First-principles data

Compound  Space group  Case  Theory  Remark  Result  experiment
1T-GeS2  P-3m1  bands: hse06, direction: fastest, kelvin: 300, field: 100, length: 50  ensemble Monte Carlo (on r2SCAN's valleys corrected by HSE06)  -  electron drift mobility in the field direction from Monte Carlo simulation 170 cm² V⁻¹ s⁻¹  -
tetragonal Be3SiP2Se2  P-4m2  -  r2SCAN  -  bulk modulus K 90 GPa  -
Mg5HfO4(BO3)2  P2/m  -  r2SCAN  -  atomic volume 10.0 A^3/atom  -
orthorhombic Ga2Se5  Pnn2  -  HSE06  -  theoretical energy gap 2.00 eV  -
NaH  Fm-3m  -  HSE06 with spin-orbit coupling where it matters, at 300 K  -  hole density-of-states effective mass (HSE06) 5.73 mₑ  -
inverse trirutile Cr2MoO6  -  gap: G0W0, wavelength: 589, thickness: 500  r2SCAN+U  -  theoretical Kane energy at the minimum direct band gap 0.01 eV  -
rhombohedral Ba13La2Ti16O48  R3m  -  r2SCAN  -  bulk modulus K 120 GPa  -
orthorhombic VTcN4H4  Pmma  -  r2SCAN  -  bulk modulus K 66 GPa  -
triclinic CaGa3AlThN6  P1  -  PBEsol  -  enthalpy of formation -0.95 eV atom⁻¹  -
monoclinic zinc tungstate  C2/m  -  r2SCANh  -  enthalpy of formation -2.10 eV atom⁻¹  ZnWO4 (sanmartinite, P2/c): formation enthalpy = -294.6 kcal/mol, or -2.129 eV/atom (298 K)
tangeite CaCuVO4(OH)  -  temperature: 300  Boltzmann equation in r2SCAN  without scattering by spins  r2SCAN direction-averaged lattice thermal conductivity κ_L at 300 K 2.23 W/(m·K); lattice contribution to the thermal conductivity along the least conducting axis at 300 K, calculated by solving the BTE with the r²SCAN functional 1.66 W/(m·K); highest-to-lowest directional ratio of lattice thermal conductivity κ_l at 300 K obtained by solving the BTE with r2SCAN force constants 1.66  -
hexagonal Cr3Tc2C4  P63/mmc  (10-10) slab, NM calculation  r2SCAN  -  work function 4.87 eV  -
D019 Co3Pt  P63/mmc  (0001) surface  r2SCAN  -  work function 4.91 eV  -
rhombohedral CaNd3Sc4Te8  R-3m  -  r2SCAN, for the best-conducting or the mean polarisation  above a zero of ε1 at 1.96 eV that is too damped to count  lowest plasmon energy for the electric field along the most conductive direction or averaged over directions 15.71 eV  -
Sr3BiN  Pm-3m  -  r2SCAN  -  enthalpy of formation -1.07 eV atom⁻¹  -
rhombohedral HfTaW3Re  R3m  -  r2SCAN  -  enthalpy of formation -0.13 eV atom⁻¹  -